1. extra Cd atom in fluorosilicate glass (SiOF) with 7% F, net charge +1, mean of per-cell minimum-energy sites: r2SCAN (remark: this method missed its lab check; the glass is a bond-switching model) distance from Cd to its nearest atom 2.54 Å